Computed values

We ran r2SCAN+rVV10 on rescaled r2SCAN geometries on C at a vacancy trap on the Nb sublattice of niobium nitride (NbN) (P6̄m2, #187) (C with 1 N in its coordination shell, host N pushed out of the lattice sites) (remark: not checked against measurements) and found that its vacancy trapping energy of interstitial carbon neglecting zero-point energy (positive when trapping is favorable) is 2.24 eV and its energy released when the vacancy captures an interstitial C atom (positive if exothermic, with r²SCAN zero-point correction) is 2.25 eV.